Computed values

formula; symmetry; case; theory; remark; result
gas-phase proton-transfer reaction SiH₃N(CH₃)₂ + PH₃ → PH₂SiH₃ + HN(CH₃)₂; -; -; transition-state theory with Eckart tunneling on ωB97M-V//ωB97X-D3(BJ); this method missed its lab check on rates; "log10 of the rate constant in cm³ molecule⁻¹ s⁻¹ (100 °C, high-pressure limit) -32.7; log10 of the rate constant in cm³ molecule⁻¹ s⁻¹ (200 °C, high-pressure limit) -28.7; log10 of the rate constant in cm³ molecule⁻¹ s⁻¹ (300 °C, high-pressure limit) -26.0; log10 of the rate constant in cm³ molecule⁻¹ s⁻¹ (400 °C, high-pressure limit) -24.1"
alpha-quartz O₂Si; P3₂21; Ge_Si-Fᵢ pair, ground-state configuration in each charge state; DD-r2SCAN; not checked against measurements; relaxation volume (charge 0) 16.8 Å³
formation of Ir(CO)₃* and CH₂CHCH₂* from Ir(CH₂CHCH₂)(CO)₃* on iridium (211) precovered with NH at an areal density of 7.7 × 10¹⁴ cm⁻²; -; lateral cell area: 1.82 nm²; rev-vdW-DF2; "this method missed its lab check on clean surfaces' barriers; the barrier may be far too high, as the path may not begin at the reactant's lowest pose"; "energy of the transition state relative to the gas-phase reactant -2.06 eV; energy of the transition state less that on the clean surface, both relative to the gas 1.71 eV"
luzonite AlAs₄Ga₃; -; Rh_Al center, ordered alloy; HSE06; "a lower state may be missing; a charge may not be stable; unreliable, as a larger cell changes the relaxation energy greatly"; "relaxation energy (electron capture at charge +1) 0.21 eV; mean phonon energy (electron capture at charge +1) 18 meV"